Task: estimate the SCAN result for ordered WTe1.5Se0.5 (space group P3m1) (remark: doubtful: it includes the strain energy of another functional's geometry).
Answer: mixing energy relative to WTe2 and WSe2 in the P63/mmc structure 21.05 meV atom⁻¹